Calculated properties

## intermetallic CoPtCu (I4mm, tetragonal)
EAM (force field) results
remark: without LO-TO splitting
highest Γ-point phonon frequency: 260 1/cm

## TiRuTe (titanium ruthenium telluride) (F$\bar{4}$3m, cubic), +4.5% biaxial strain in (111), no Poisson relaxation
r2SCAN results
orientationally averaged effective hole mass (harmonic average): 0.508 m_e
E$_{strained}$ − E$_{unstrained}$: 72.98 meV/atom
average in-plane stress (σ$_{xx}$ + σ$_{yy}$)/2 (tensile > 0): 12.49 GPa

## intermetallic Th$_2$Sn (I4/mcm, tetragonal)
PET-MAD-S 1.6 (machine-learned potential) results
atomic volume: 30.5 A^3/atom

## Pb2ScTaO6 (Pmm2)
PBEsol results
remark: doubtful
orientationally averaged effective hole mass (harmonic average): 0.532 m_e